Simulation summary

Crystal, Symmetry, System, expt., Functional, Remark, Result
ZnPd3O7, R-3, -, -, r2SCAN, -, cell volume per atom 11.7 Å3/atom
monoclinic Ca2Nb2O7, P21, -, density = 4.39 g/cm³; Ca2Nb2O7 (phase not stated): band gap = 4.3 eV (powder), HSE06, -, theoretical min. direct gap 4.70 eV; theoretical band-gap energy (incl. SOC) 4.69 eV; ρ_calc 4.49 g/cm^3; energy relative to competing phases -20 meV per atom
Tl4Ni3PdO14, R-3m, "temperature: 900, bands: hse06, carriers: electrons, doping: 19", -, "AMSET without the carriers' screening of phonons (r2SCAN's bands fitted to HSE06's, with spin-orbit coupling)", -, electron mobility at 900 K (AMSET) 1 cm² V⁻¹ s⁻¹; AMSET-calculated n-type mobility at 900 K along the axis with the second-highest mobility 2 cm² V⁻¹ s⁻¹; POP share of the total electron scattering rate at 900 K (pure crystal) 89 %; electron POP scattering rate at 900 K (undoped crystal) 368.7 per ps; electron mobility at n = 10¹⁹ cm⁻³ and 900 K (AMSET) 1 cm² V⁻¹ s⁻¹; AMSET n-type conductivity at 900 K for n = 10¹⁹ cm⁻³ 2 S/cm
Li3UF6, Cmcm, compare: mixture, -, LDA against the same mixture relaxed again, -, E(compound) − E(competing-phase mixture) in DFT-LDA 49 meV per atom
tetragonal BeSiN2, P-42c, -, -, r2SCAN+rVV10, -, G 191 GPa; Young's modulus 455 GPa
KTP-type KGeO(PO4), -, -, -, r2SCAN, -, bulk modulus K 108 GPa
tetragonal Ga4SnGeTe2, I-42m, wavelength: 248, -, HSE06 with independent particles, -, HSE06 absorption coefficient at 248 nm 145.14 per μm; electronic contribution to the relative permittivity from HSE06 bands at the independent-particle level 12.00
orthorhombic CuAlTeSe, P2221, carriers: electrons, -, "a model fitted to full electron-phonon transport (PBEsol, on bands fitted to HSE06's)", -, optimal orientation-averaged n-type S²σ from a model fitted to full e-ph matrix elements 11 μW/(cm K²)
BaPr4Cu4, Immm, -, -, r2SCAN+rVV10, 4f moments left out; the magnetic order is undecided, largest local moment 0.07 μB; magnetization 0.03 T; Fermi-level spin polarization magnitude 7 %
tetragonal Cu2HgSnSe4, P-42m, -, -, HSE06 with spin-orbit coupling, -, "signed inversion gap at the HSE06 level (positive if normal, negative if inverted) 0.12 eV; topological gap (HSE06) 0.00 eV"
Be2SiP2S, I-4m2, "carriers: holes, per-atom: 0.1", -, r2SCAN, -, r2SCAN superconducting transition temperature at a doping of 0.1 holes per atom 6.1 K; anisotropic Tc at a doping of 0.1 holes per atom (r2SCAN) 6.5 K; r2SCAN electron-phonon coupling constant λ at a doping of 0.1 holes per atom 0.62; r2SCAN logarithmically averaged phonon energy ħω_log at a doping of 0.1 holes per atom 24.2 meV
hexagonal Ti2VC3, P63/mmc, (10-12) face, -, PBEsol, -, electron work function 4.96 eV
Tc5Si3, Pbam, -, -, r2SCAN, -, bulk modulus K 259 GPa
hexagonal Cs3KHf2O6, P63/mcm, -, -, HSE06, -, "κL along the highest-κL direction (BTE, HSE06, 300 K) 3.29 W m-1 K-1"
tetragonal Pd2CuSn, P4/mmm, (1 1 2) face, -, r2SCAN, -, E_surf 1.21 J m⁻²
tetragonal K4(O2)Cl2, I4/mmm, -, -, HSE06, -, theoretical min. direct gap 3.52 eV